{"compound": "AlFeRu2", "space_group": "Fm-3m", "system": "two-up, two-down spin sequence", "method": "r2SCAN", "magnetic moment [μ_B/atom]": 0.00}
{"compound": "PbBi2FeO6", "space_group": "R3", "system": "R3 site ordering, fraction of unlike pairs = 42%", "method": "optPBE-vdW", "magnetic moment [μ_B/atom]": 0.40}
{"compound": "RhCo2Ni8", "space_group": "C2/m", "method": "PBEsol", "magnetic moment [μ_B/atom]": 0.84}
{"compound": "RuRb4O4", "space_group": "C2/m", "method": "PBEsol", "magnetic moment [μ_B/atom]": 0.22}
{"compound": "Pt7Co", "space_group": "Fm-3m", "method": "PBEsol", "magnetic moment [μ_B/atom]": 0.42}
{"compound": "MnF2", "space_group": "P4/nbm", "method": "HSE06+SOC", "magnetic moment [μ_B/atom]": 0.00}
{"compound": "CrAs2", "space_group": "Pnnm", "system": "two-up, two-down spin sequence", "method": "TM", "magnetic moment [μ_B/atom]": 0.00}
{"compound": "TcCl6", "space_group": "P-31m", "method": "LDA", "remark": "doubtful: the smearing may have much effect on the result", "magnetic moment [μ_B/atom]": 0.00}
{"compound": "Cr2HgO4", "space_group": "I41/amd", "system": "under biaxial strain of -3% in the (100) plane", "method": "HLE17", "magnetic moment [μ_B/atom]": 0.00}
{"compound": "Fe5CoGa2", "space_group": "Pbam", "method": "LAK", "magnetic moment [μ_B/atom]": 1.85}
{"compound": "MnS6F2", "space_group": "C2/m", "method": "OFR2", "magnetic moment [μ_B/atom]": 0.56}
{"compound": "Ni4FeMn3", "space_group": "P2/m", "method": "PBEsol", "magnetic moment [μ_B/atom]": 2.00}
{"compound": "Cu5Co4", "space_group": "I4/mmm", "method": "PBEsol", "magnetic moment [μ_B/atom]": 0.70}
{"compound": "Cu2NiPd3", "space_group": "P4/mmm", "method": "LDA (VWN)", "magnetic moment [μ_B/atom]": 0.21}
{"compound": "Mn2GeBr6", "space_group": "P-31m", "system": "P-31m site ordering, fraction of unlike pairs = 33%", "method": "HSE06", "magnetic moment [μ_B/atom]": 1.11}
{"compound": "VClBr3", "space_group": "Pmn21", "method": "mBEEF", "magnetic moment [μ_B/atom]": 0.20}
{"compound": "Ru3Co3Pt2Ni2", "space_group": "P4mm", "method": "r2SCAN", "magnetic moment [μ_B/atom]": 0.63}
{"compound": "HfFeNi6", "space_group": "P4/mmm", "system": "-1% uniaxial strain along [001]", "method": "PBEsol", "magnetic moment [μ_B/atom]": 0.59}
{"compound": "Sr2Cr3As2O2", "space_group": "I4/mmm", "system": "spins ferromagnetic", "method": "HSE06", "magnetic moment [μ_B/atom]": 1.12}
{"compound": "Al4Pt2CoTa", "space_group": "P4/mmm", "system": "with the lattice vectors of TaCoNi2Al4", "method": "MS-PBEl", "magnetic moment [μ_B/atom]": 0.10}
{"compound": "CoFe4", "space_group": "C2/m", "method": "mBEEF", "magnetic moment [μ_B/atom]": 2.43}
{"compound": "Co3Ni7", "space_group": "Amm2", "system": "-1% uniaxial strain along [100]", "method": "r2SCAN", "magnetic moment [μ_B/atom]": 1.04}
{"compound": "Pd5MnMg4", "space_group": "P4/mmm", "method": "PBEsol+SOC", "remark": "not the ground state", "magnetic moment [μ_B/atom]": 0.44}
{"compound": "Ni7Pt", "space_group": "P-6m2", "method": "HISS", "magnetic moment [μ_B/atom]": 0.82}